First-principles data

According to DFT (LDA), RhCo3Al4 in P4/mmm has an energy of formation of -0.8 eV per atom.
According to hybrid DFT (HSE06), C5Si3 in Cm has an energy of formation of 0.1 eV per atom.
According to DFT (r2SCAN), SrLaN4 in C2 has an energy of formation of -0.8 eV per atom.
According to MACE-MPA-0 (machine-learned potential), Ag2ZnSn in I-4m2 has an energy of formation of 0.0 eV per atom.